Task: estimate the r2SCAN result for Y₃OsZn₂ (P4/mmm) (remark: without LO-TO splitting).
Answer: highest phonon wavenumber at q = 0 (without LO–TO splitting) 205 cm^-1

Q: What does HSE06+D3(BJ) give for TlSiS₃ (P-31m) (+1.5% biaxial strain parallel to (0001))?
A: The calculated Eg^dir is 1.698 eV, the strain energy is 4.325 meV atom⁻¹ and the mean in-plane stress σ∥ (positive = tensile) is 2.114 GPa.

Q: What does rev-vdW-DF2 give for Sc₃GaN (Pm-3m)?
A: The density of states within about 0.2 eV of the Fermi energy is 0.443 states/eV per atom.

Q: What does PBEsol give for CdSiPBi (I2₁2₁2₁) (ε_[010] = -1.2%, uniaxial)?
A: The wavenumber of the lowest-lying optical phonon at the Brillouin zone centre (negative if imaginary) is 28.73 cm^-1.

Q: What does AM05 give for RbLi₂BiBr₆ (R-3)?
A: The harmonic average of the effective mass of holes over crystal directions is 1.874 m0.

Q: What does PBEsol give for Li₂TlAlSe₄ (I-4)?
A: The single-crystal elastic constant C13 is 30.25 GPa, the single-crystal elastic constant C33 is 47.94 GPa, the single-crystal elastic constant C44 is 21.03 GPa, the VRH Poisson's ratio is 0.321, the polycrystalline P-wave velocity is 3.354 km s⁻¹ and the polycrystalline shear wave velocity is 1.724 km s⁻¹.

Q: What does HSE06 give for TiPtAl (P6₃/mmc) (ε_[11-20] = +2.4%, uniaxial)?
A: The density of states within about 0.2 eV of the Fermi energy is 0.487 states/eV per atom, the strain energy is 6.768 meV atom⁻¹ and the uniaxial normal stress (compression negative) is 5.638 GPa.

Q: What does MACE-MPA-0 (machine-learned potential) give for BaLaCd₂Sn₂ (P-3m1)?
A: The enthalpy of formation is -0.56 eV atom⁻¹.